Computed values

[HSE06-D3(BJ)//r2SCAN+rVV10] clean Si(001) 2×1, reaction P(SiH3)3(g) → P(SiH3)2* + SiH3* (dissociative adsorption; the two halves go to the two atoms of one dimer) at whichever two nearby dimer atoms give the lowest path (bare Si and bare Si), 2.36 nm² cell (remark: r2SCAN+rVV10 missed its lab check on barriers; a lower path may exist): activation barrier relative to the adsorbed state = 0.50 eV, TS energy vs. separated reactants = -1.63 eV, barrier for the reverse reaction = 1.39 eV
[r2SCAN with semicore states] non-crystalline InGaZnO4, O atom (bonded to 1 In, 1 Ga and 2 Zn at 1.88 to 2.14 Å), defect-free, quenched sample 6 (remark: such values missed their lab check; a learned potential made the glass): ¹⁷O quadrupole coupling constant (C_Q) = 2.22 MHz
[scalar-relativistic ωB97M-V] isolated system of two neutral germanium atoms, lowest electronic state found, head-on collision, by centre-of-mass energy (remark: not checked against measurements): apsis of the collision at 1 eV = 1.758 Å, apsis of the collision at 3 eV = 1.661 Å, apsis of the collision at 10 eV = 1.479 Å, apsis of the collision at 30 eV = 1.260 Å, apsis of the collision at 100 eV = 1.006 Å, apsis of the collision at 300 eV = 0.799 Å
[HSE06-D3(BJ)//r2SCAN+rVV10] a-HfO2 with 6.7 F/nm², reaction HfCl2* + F* + HCl(g) → HfCl3* + HF(g) at a top Hf atom (originally bonded to 5 F and 1 O), 1.19 nm² cell (remark: not checked against measurements; a state may be metastable; one patch of a glass that a learned potential made; the surface is metastable, as it has a lower form): ΔE of ligand uptake = 0.12 eV
[harmonic transition-state theory on RPBE//rev-vdW-DF2] the reaction SiH* → H* + Si* on Rh(111) precovered with 7.9 CO per nm², 1.01 nm² cell (remark: the barrier may be too high, as the path starts above the reactants' lowest state): log10 of the rate constant of the forward reaction in s⁻¹ at 200 °C = 6.6, log10 of the rate constant of the forward reaction in s⁻¹ at 300 °C = 7.8, log10 of the rate constant of the forward reaction in s⁻¹ at 400 °C = 8.6, common logarithm of the rate constant of the back reaction in s⁻¹ per site, at 300 °C and unit coverages = 9.7
[PBE0-D3(BJ)] gas-phase reaction Pt(MeCp)(CH3)3 → Pt(CH3)3 + MeCp (remark: not checked against measurements): molar reaction enthalpy at 298 K = 291.9 kJ/mol, reaction entropy change, ΔSr, at 298 K and 1 bar = 223 J/(mol K)
[r2SCAN+rVV10//rev-vdW-DF2] CH2N* dissociation to CH2* and N* on C54-phase TiSi2(131) with mixed Si/Ti termination (indexed with a < b < c) (remark: not checked against measurements): reaction energy for separately adsorbed reactants and products = -0.66 eV
[r2SCAN+rVV10] TiN(111), with a full layer of O in the places of the next N, after adsorbing 9.7 F per nm², reaction F(g) → F(surface), 0.93 nm² cell (remark: not checked against measurements; a rebuilt layer, which a real surface needn't reach): avg. reaction energy, zero to current coverage = -4.64 eV
[r2SCAN-D4//PBE0-D3(BJ)] gas-phase reaction Cr(mmp)3 → Cr(mmp)2 + mmp, mmp: 1-methoxy-2-methyl-2-propoxo (remark: not checked against measurements): BDE at 298 K = 327.1 kJ/mol
[ωB97M-V//ωB97X-D3(BJ)] the gas-phase dissociative ionization e⁻ + Si2HCl5 → SiCl3 + SiHCl2⁺ + 2 e⁻, parent molecule: pentachlorodisilane (remark: not checked against measurements): thermochemical threshold Eth(0 K) = 11.00 eV
[HSE06 on r2SCAN geometries (VASP)] Ge [Fd-3m], Zr on Ge's site at the extrinsic stacking fault on (111), charge 0 (remark: not checked against measurements; a lower structure may be missing): E_seg at the site nearest the fault plane, negative for binding = -0.463 eV
[r2SCAN on r2SCAN+rVV10 geometries] adsorbate-free Mo (110) facet, surface Mo atom (bonded to H and 10 Mo; level with the adsorbate-free surface's top heavy atom; one of 2 alike) beside reacted HF (split into F (on Mo) and H (on Mo)), coverage 0.89 per nm² (remark: other products may be lower): ground-state q_Bader(Mo) = 0.13 e, Q_Bader of Mo (final state, incl. core-hole charge) = -0.32 e
[ωB97M-V/SMD//B3LYP-D4] aqueous-phase Ge–O hydrolysis of Ge(OH)3-OSiH3, a cluster mimicking the oxide on SiGe, with H3O⁺ as the acid, 3 further explicit waters, etchant at 1 mol/L, associative path (remark: this method missed its lab check; the change with temperature is unreliable; probably too high, as the hydronium must stay beside the bond): overall free-energy barrier ΔG‡ (80 °C, largest climb from the reactants or any earlier minimum) = 71.0 kJ/mol, log10 k (Eyring, per bond, k in s⁻¹, 80 °C, 1 M etchant) = 2.4, overall free-energy barrier ΔG‡ (160 °C, largest climb from the reactants or any earlier minimum) = 87.6 kJ/mol, log10 k (Eyring, per bond, k in s⁻¹, 160 °C, 1 M etchant) = 2.4
[r2SCAN (VASP)] indium phosphide InP [F-43m], Sn substituting for P at an intrinsic stacking fault (ISF) on (111), charge -1, relative to its site in the bulk on the polar fault's lower-energy side (remark: not checked against measurements; uncertain by about 0.005 eV from the potential step across the fault): relative defect energy ΔE at a hexagonal (h) site 0.4 Å from the fault mid-plane towards the anion-polar face = 0.017 eV, segregation energy in a hexagonally stacked layer 3.0 Å from the fault centre towards the cation face = 0.027 eV, relative defect energy ΔE at a cubic (k) site 3.9 Å from the fault mid-plane towards the anion-polar face = 0.006 eV, relative defect energy ΔE at a cubic (k) site 10.7 Å from the fault mid-plane towards the anion-polar face = 0.000 eV
[transition-state theory on r2SCAN+rVV10] SiOCH model surface of methylated a-SiO2 (2.8 Si-CH3/nm², 1.4 OH/nm²), bis(ethylcyclopentadienyl)ruthenium adsorbed on a full inhibitor layer of 1,3-diisopropylimidazol-2-ylidene (bound by IiPr + H* → C9H17N2*; 0.7 per nm²), 1.45 nm² cell, gas at 10 Pa (remark: not checked against measurements; one patch of a glass that a learned potential made; the slab may have a lower form; with estimated vibrations): log₁₀ of the equilibrium fractional surface coverage of the undissociated molecule at 250 °C, reactions excluded = -7.0
[r2SCAN+rVV10] perovskite SrTiO3 with 3 Sr replaced by Ba in a supercell of 4 formula units, lowest arrangement found, (001) film at +1% biaxial strain, space group Pmm2 (remark: not checked against measurements; for one orientation of the dopants): strain-induced energy change ΔE from the zero-stress state = 4.1 meV per formula unit, average in-plane normal stress (positive in tension) = 1.2 GPa